Formula & Functional & Shortest adatom–Ni bond length at the global-minimum site [angstrom] & had at the global-minimum site (zero at the clean surface's outermost atom) [angstrom] & Bader charge in the most favourable adsorption site [e] & abs(ms) of the adatom from Hirshfeld partitioning, lowest-energy adsorption site [μ_B] & Energy in the hcp hollow less that in the fcc hollow [eV] \\
\hline
single nickel adatom on Ni(111) under a 3% biaxial tensile strain & RPBE & 2.32 & 1.75 & 0.04 & 0.93 & -0.009 \\